Computed values

Ru(0001)/a-Al2O3/Ru(0001) stack, interface 2 by r2SCAN (remark: one small model of the interface) → areal number density of Ru-Al interface bonds (electrode to oxide) 8.4 per nm², ⟨d(Ru-Al)⟩ for bonds from the electrode to the oxide 2.74 Å, areal number density of Ru-O interface bonds (electrode to oxide) 7.4 per nm², ⟨d(Ru-O)⟩ for bonds from the electrode to the oxide 2.18 Å